First-principles data

We ran hybrid DFT (HSE06) on sulvanite (Cu3VS4) and found that its calculated smallest direct gap is 2.397 eV.
We ran DFT (r2SCAN) on rhombohedral K4ZnAsP [No. 160] (under uniaxial strain of +3% in the [11-20] direction) and found that its calculated smallest direct gap is 1.218 eV.
We ran WC on hexagonal TiSiC2 [No. 186] and found that its calculated smallest direct gap is 0.994 eV.
We ran hybrid DFT (HSE06) on orthorhombic Y2AlN3 [No. 71] and found that its calculated smallest direct gap is 2.279 eV.